Computed values

At the HSE06 on r2SCAN+rVV10 geometries level, the polar Pca2₁ phase of Hf0.5Zr0.5O2 with 6.25 cat.% Y and compensating vacancies on 1.56% of O sites ((111) film at +3% biaxial strain, one quasi-random Hf15Zr15Y2O63 cell, uniform polarization reversal with the polar and spacer layers swapping roles) (remark: the band's highest image may be no saddle) shows a calculated band gap (at the transition state) of 5.04 eV.
At the HSE06 on r2SCAN+rVV10 geometries level, tetragonal ZrO2 (P42/nmc) whose cation sites are 6.25% Y and 3.12% Ce and whose O sites are 1.56% vacant for charge compensation (stress-free, one quasi-random Zr29Y2CeO63 cell) (remark: not checked against measurements) shows a calculated band gap (counting any defect levels) of 4.07 eV.
According to HSE06 on r2SCAN+rVV10 geometries, rock salt GaN with Mg on 16.7% of the cation sites and Zr on 16.7% of the cation sites (stress-free, one quasi-random Ga32Mg8Zr8N48 cell) (remark: this method missed its lab check) has a calculated band gap (counting any defect levels) of 3.11 eV.
According to r2SCAN+rVV10, W-doped m-Hf0.5Zr0.5O2 (space group P21/c), 12.5% W and 6.25% charge-compensating vacancies on the cation sites (stress-free, one quasi-random Zr14Hf12W4O64 cell) (remark: not checked against measurements) has a calculated band gap (counting any defect levels) of 3.10 eV.